At the HSE06 level, orthorhombic rubidium beryllium scandium sulfide (RbBeScS3) (#63) shows a calculated band gap of 3.12 eV.
According to r2SCAN, Ti6Pd5Zn (Cmmm) has a calculated band gap of 0.00 eV.
At the HSE06 level, Ba3Ti2TaO9 (P-3m1) shows a calculated band gap of 0.00 eV.
At the HSE06 level, triclinic C18H28CoN6O12 (#2) shows a calculated band gap of 3.77 eV.